Within r2SCAN+rVV10, C14H16AuS6 in P-1, #2 is found to have a single-crystal elastic constant C44 of 2.6 GPa, a single-crystal elastic constant C55 of 21.7 GPa, a single-crystal elastic constant C66 of 9.0 GPa, a single-crystal elastic constant C14 of -0.4 GPa, a single-crystal elastic constant C15 of -14.8 GPa and a single-crystal elastic constant C16 of 2.5 GPa.
CaNiRh in Imma was studied in r2SCAN, where its Ni 3d orbital occupancy per atom equals 8.9, its occupied Ni 3d band centre relative to E_F equals -1.59 eV, its Rh 4d orbital occupancy per atom equals 8.6 and its occupied Rh 4d band centre relative to E_F equals -2.22 eV.
C11H7Cl2NS in P2_1, #4 was studied in HSE06, where its theoretical band-gap energy equals 4.29 eV.
Within r2SCAN, AuCoSc2C in P4/mmm, #123 (remark: metallic, and in good metals electrons carry most of the heat) is found to have a ratio of bulk modulus to shear modulus of 1.86, a P-wave velocity V_P of 5.46 km/s, a shear wave velocity of 3.05 km/s, an average sound velocity of 3.40 km/s, a T_D of 407 K and a minimum lattice thermal conductivity of 1.0 W/(m·K).